PBEsol gives ThAsS(100) surface (P4/nmm, #129) (4.0 Å film) an electronic density of states near the Fermi level (within about 0.2 eV) of 0.625 states/eV per atom. PBEsol gives the (100) surface of Ir8Pt (I4/mmm) (8.1 Å film) an E_vac − E_F of 5.06 eV. HSE06+D3(BJ) gives Ti2VS4Te2 (C2/m, #12) a calculated band-gap energy of 0.00 eV. HSE06 predicts that Sc3AsTe (P21/m, #11) has a calculated band-gap energy of 0.00 eV.